DFT results

thortveitite-type indium disilicate, Se_Si center, substituted fraction x = 1/6 | r2SCAN | lattice parameter along the a axis 6.733 angstrom | lattice parameter b 8.618 angstrom | c 4.729 angstrom | average bond length at the dopant site (4 nearest neighbors) 1.848 angstrom | volume change per atom 0.799 %
Cr2V in Cmcm, #63 | r2SCAN | lattice parameter along the a axis 2.866 angstrom | lattice parameter b 12.23 angstrom | c 4.041 angstrom | theoretical density 7.262 g/cm³ | ⟨dNN⟩ 2.437 angstrom | shortest interatomic contact 2.416 angstrom
MnN (manganese mononitride) in I4/mmm, #139, B_N center, substituted fraction x = 1/16 | PBEsol | lattice parameter along the a axis 2.901 angstrom | c 4.038 angstrom | average bond length at the dopant site (6 nearest neighbors) 2.028 angstrom | volume change per atom -0.153 %
VMo2CrN4 in P-6m2, W substituting for Mo, 1 in 8 | r2SCAN | lattice parameter along the a axis 2.767 angstrom | c 10.97 angstrom | average bond length at the dopant site (6 nearest neighbors) 2.169 angstrom | volume change per atom 0.121 %
Mn (manganese) in P63/mmc, #194 | r2SCAN | lattice parameter along the a axis 2.460 angstrom | c 11.94 angstrom | theoretical density 8.748 g/cm³ | ⟨dNN⟩ 2.441 angstrom | shortest interatomic contact 2.438 angstrom; vs observed: Mn (alpha, I-43m): density = 7.44 g/cm³ (293 K)
ordered Pb2SnS1.5Se1.5 in Cm, #8 | r2SCAN | lattice parameter along the a axis 22.24 angstrom | lattice parameter b 4.255 angstrom | c 7.499 angstrom | ∠(a, c) of the conventional cell 109.4 deg
Al2GaPSb2 in Cm, #8 | HSE06 | lattice parameter along the a axis 13.88 angstrom | lattice parameter b 4.188 angstrom | c 5.914 angstrom | theoretical density 4.248 g/cm³ | ⟨dNN⟩ 2.474 angstrom | ∠(a, c) of the conventional cell 115.2 deg
TiTe in I41md | r2SCAN | lattice parameter along the a axis 3.651 angstrom | c 12.73 angstrom